First-principles data

Calculations on rhombohedral ZnSiSe3 in R-3 with r2SCAN+rVV10 (remark: doubtful: it includes the strain energy of another functional's geometry) yield a formation energy per atom of -0.44 eV per atom.
With hybrid DFT (HSE06), we obtain for PbVAsO6 in P312 a bulk modulus of 118 GPa.
With DFT (r2SCAN), we obtain for tetragonal BeCd4S5 in I-4m2 an εs of 9.6.
Calculations on monoclinic nickel diphosphide (-1.5% equibiaxial strain in (010)) with DFT (r2SCAN) yield an energy difference ΔE with respect to the unstrained lattice of 6.103 meV per atom and a ⟨σ∥⟩ (tension positive) of -4.389 GPa.
Calculations on rhombohedral Mg2Hg3Se3Te2 in R3m (-3% equibiaxial strain in (0001)) with DFT (PBEsol) yield a V/N of 29.1 A^3/atom.
Calculations on tetragonal Pd5GaP in P4/mmm with hybrid DFT (HSE06) yield a calculated bandgap energy of 0.00 eV.
With DFT (r2SCAN), we obtain for rhombohedral NiPt in R-3m (+0.75% equibiaxial strain in (10-10)) a total magnetic moment per atom of 0.57 μB/atom. As measured, unstrained NiPt (disordered, Fm-3m) has a saturation moment per atom of 0.25 μB (disordered, vibrating sample magnetometer).
Calculations on cubic Ba2SrSO6 in Fm-3m with DFT (r2SCAN) (remark: doubtful) yield a directionally averaged hole effective mass (harmonic mean) of 2.186 m_0.